Calculated properties

the aqueous [In(C5H7O2)2(H2O)2]⁺ ion (octahedral, singlet, ligand bound by 4 carbonyl O; ligand, in any protonation state: acetylacetonate) was studied in B3LYP-D4/C-PCM with no outer waters, where its shortest bond length from In to the ligand's carbonyl O equals 2.129 Å, its longest bond length from In to the ligand's carbonyl O equals 2.144 Å and its length of the In–O(aqua) bond equals 2.262 Å.